DFT results

We ran DFT (r2SCAN) on tetragonal Ni4Ir [I4/m] and found that its theoretical density is 12.43 g/cm3, its formation energy ΔEcp relative to the most competing phases is 13 meV/atom, its cohesive energy per atom is 5.14 eV/atom and its density of states at the Fermi energy is 1.25 per eV per atom.

When AgHg2AlS4 [I-42m] (temperature: 300) is calculated with Boltzmann equation in the hybrid HSE06, the HSE06-BTE ⟨κl⟩ at 300 K is 0.847 W m-1 K-1, the min. principal κL (300 K, BTE, HSE06) is 0.75 W m-1 K-1, the lattice thermal conductivity anisotropy ratio κ_max/κ_min at 300 K (BTE, HSE06) is 1.20, the HSE06-BTE average phonon linewidth normalized by frequency at 300 K is 5.43 % and the coherence (tunnelling) conductivity normalised to total κL at 300 K (HSE06 + BTE) is 15.22 %.

When the (111) surface plane of orthorhombic Zr3S4 [Cmmm] is calculated with DFT (r2SCAN), the specific surface energy is 0.78 J/m2.

We ran an optimally tuned hybrid (PBE-based) on triclinic Ge(OH)Br [P-1] and found that its optimally tuned short-range exact-exchange fraction is 38.7 % and its mean-square spread of the Wannier orbital chosen for optimal tuning is 1.90 Å².